First-principles data

- Sc5Se4 (I4/m): r²SCAN+rVV10 (remark: the magnetic order is undecided) net magnetic moment μ 0.0 μ_B/atom
- CuTlAs (P4/nmm): r²SCAN+rVV10 volumetric mass density 8.92 g/cm3, decomposition energy (negative if stable) 11 meV/atom, E_coh 3.20 eV per atom, N(E_F) 0.38 per eV per atom